Calculated properties

[r2SCAN+rVV10] freestanding (011)-oriented ZrO2 thin film 12 cation layers thick, cut from the ferroelectric orthorhombic Pca2_1 phase, P along c, 1 F⁻ adsorbed on the P+ surface and 1 F substituting for O on the P− surface per 38 Å² (remark: not checked against measurements): change from the bulk in the spacing between cation layers 7 and 8 (counted from the polarization's positive face) = -0.5 %, change from the bulk in the spacing between cation layers 8 and 9 (counted from the polarization's positive face) = 0.8 %, change from the bulk in the spacing between cation layers 9 and 10 (counted from the polarization's positive face) = -1.4 %, change from the bulk in the spacing between cation layers 10 and 11 (counted from the polarization's positive face) = 4.4 %, change from the bulk in the spacing between cation layers 11 and 12 (counted from the polarization's positive face) = -9.6 %